Simulation summary

compound; symmetry; case; functional; remark; result; experiment
HfZrN2; I41/amd; neutral nitrogen vacancy defect, 32-atom supercell, referenced to the pure elements; DFT (PBEsol); -; defect formation energy 3.53 eV; -
ScAlCTe; R3m; (11-20) surface, 7.6 Å film; DFT (PBE); doubtful: it includes the strain energy of another functional's geometry; surface formation energy 0.61 J/m2; -
Si6GeC2Sn3; Cm; -; r2SCAN meta-GGA; -; E_form 0.39 eV atom⁻¹; -
trigonal Te; P3221; (0001) surface, 7.9 Å film; r2SCAN meta-GGA; -; work function 5.06 eV; Te (hexagonal, P3121): work function = 4.95 eV
Si4Ge3Sn; P1; antimony incorporated on the tin sublattice, 1 in every 4 substituted; LAK; doubtful: it includes the strain energy of another functional's geometry; substitution energy 0.69 eV; -
HfMoN2; P-6m2; -; DFT (PBEsol); -; average volume per atom 12.4 Å³ per atom; -
CsCl-type cesium iodide; -; (110)-oriented surface, 12.7 Å thick layer; HSE06 hybrid DFT; -; theoretical band gap 4.42 eV; bulk CsI (Pm-3m): band gap = 6.4 eV (host lattice of activated phosphor)
PtInGa; F-43m; (110)-oriented surface, 10.9 Å thick layer; DFT (PBE); -; average DOS within approximately ±0.2 eV of the Fermi level 0.448 states/eV per atom; -
SrCaZrTiO6; I-4; -; MACE-MPA-0 (machine-learned potential); -; E_form -3.32 eV atom⁻¹; -
DyNbO4 (dysprosium niobate); P2/c; -; DFT (PBEsol); -; maximum local spin moment 4.860 Bohr magnetons; -
Cs8Mg4Sb3AsI4; P1; -; PET-OMAD-S (machine-learned potential); -; bulk modulus 12 GPa; -
molybdenum(VI) oxide-II; -; -; HSEsol; -; theoretical band gap 2.96 eV; MoO3 (Pnma): optical gap = 3.05 eV (approximate)
Ru3IrO8; Pmmm; -; DFT (PBE); -; "unit-cell parameter a 3.142 Å; unit-cell parameter b 6.400 Å; lattice constant c 6.401 Å"; -
TiSiO4 (titanium orthosilicate); Pmc21; -; DFT (PBEsol); -; "isotropic shear modulus μ (Hill approximation) 22.90 GPa; Hill-averaged Young's modulus 45.74 GPa; Poisson's ratio ν_H in the Hill approximation -0.001; longitudinal acoustic velocity (polycrystalline average) 4.702 km/s; transverse sound velocity v_t of the polycrystalline aggregate 3.327 km/s"; -
ZrTi2C3; P-3m1; neutral zirconium vacancy defect, 24-atom simulation cell; r2SCAN meta-GGA; -; average DOS within approximately ±0.4 eV of the Fermi level 0.279 states/eV per atom; -
NiH; Fm-3m; (001) surface, 11.2 Å film; DFT (PBEsol); -; work function 4.94 eV; -
tetragonal LaC2; I4/mmm; (110) surface, 11.2 Å film; PET-OMat-S (machine-learned potential); -; surface formation energy 0.50 J/m2; -
Sc2InGaO6; R3; neutral In-on-Ga antisite, 40-atom cell, from the pure elements; MACE-MPA-0 (machine-learned potential); -; defect formation energy 0.82 eV; -
Sc5InN6; C2/m; (100)-oriented surface, 6.8 Å thick layer; rSCAN; doubtful: it includes the strain energy of another functional's geometry; surface formation energy 1.37 J/m2; -
Ti2NiSn; Ama2; (100) surface, 9.1 Å film; r2SCAN meta-GGA; -; Fermi-level density of states 0.802 states/eV per atom; -
Co3NiB2; Fmm2; (110) surface, 5.4 Å film; DFT (PBE); -; work function 4.66 eV; -
In5PAs4; R3m; -; r2SCAN meta-GGA; -; E_form -0.38 eV atom⁻¹; -
rhombohedral Sb; R-3m; neutral H interstitial, 32-atom cell, from the pure elements; DFT (PBEsol); -; defect formation energy 1.02 eV; -
RuVO4; Cmmm; (100)-oriented surface, 13.0 Å thick layer; DFT (PBE); doubtful: it includes the strain energy of another functional's geometry; surface formation energy 0.88 J/m2; -
CoPtAl2; P4/mmm; -; DFT (PBE); -; "average DOS within approximately ±0.2 eV of the Fermi level 0.323 states/eV per atom; spin polarization around the Fermi energy 19.83 %; maximum local spin moment 0.784 Bohr magnetons"; -
IrCoSi2; P21; (001)-oriented surface, 9.2 Å thick layer; DFT-LDA; -; work function 4.83 eV; -
Sb3GaSe2S2Te2; Cm; -; rev-vdW-DF2; -; theoretical band gap 0.17 eV; -
CSi3; P3m1; (11-20)-oriented surface, 8.4 Å thick layer; DFT (PBE); -; ionization energy 4.63 eV; -
Ni2GeSi; Pmn21; -; PET-OMat-S (machine-learned potential); -; bulk modulus 148 GPa; -
LuLa; P-6m2; (11-20)-oriented surface, 10.6 Å thick layer; r2SCAN meta-GGA; -; surface formation energy 0.89 J/m2; -
Te4S5; P1; antimony incorporated on the tellurium sublattice (site 1 of 4), 25% Sb substitution; DFT (PBEsol); -; "unit-cell parameter a 6.611 Å; unit-cell parameter b 6.657 Å; lattice constant c 6.533 Å; doped-site bond distance d_avg, averaged over the 2 nearest neighbours 2.497 Å; volumetric strain based on volume per atom -4.546 %"; -
Pt2Ni6GeSi7; Pm; Al substituting for Ni (site 6 of 6), 16.7% Al; DFT (PBE); -; "unit-cell parameter a 5.123 Å; unit-cell parameter b 3.603 Å; lattice constant c 12.11 Å; doped-site bond distance d_avg, averaged over the 10 nearest neighbours 2.710 Å; volumetric strain based on volume per atom 5.622 %"; -